| Compound | Symmetry | Method | Elastic shear modulus [GPa] | E [GPa] |
|---|---|---|---|---|
| ordered CdTe0.75Se0.25 | Pmm2, no. 25 | r²SCAN+rVV10 | 14 | 37 |
| Ca7BiCu16O32 | P-4, no. 81 | r²SCAN+U | 57 | 150 |
| rutile-type chromium dioxide | - | r2SCAN | 125 | 321 |
| Sc2MnCo3 | R-3m | r2SCAN | 35 | 97 |
| zinc dibromide | R-3m, no. 166 | r²SCAN+rVV10 | 13 | 33 |
| KNaTh2Mg4P4N2 | P4mm, no. 99 | r²SCAN+rVV10 | 31 | 79 |
| Ca3Mg21Mn4O32 | Cmmm, no. 65 | r²SCAN+U | 104 | 251 |
| Sc4HfSiO4(AsO4)4 | Imma, no. 74 | r2SCAN | 83 | 216 |